Calculated properties

When ZrCu2Ga (P4/mmm) is calculated with DFT-PBEsol, the ΔE_f is -0.19 eV per atom.
When Ga2Sb4N3As3 (No. 25) is calculated with DFT-r2SCAN, the ΔE_f is 0.43 eV per atom.
We ran DFT-PBEsol on MgBi2O6 (C2/m) and found that its ΔE_f is -1.14 eV per atom.
When Na2InGaS4 (No. 82) is calculated with DFT-HSE06, the ΔE_f is -1.04 eV per atom.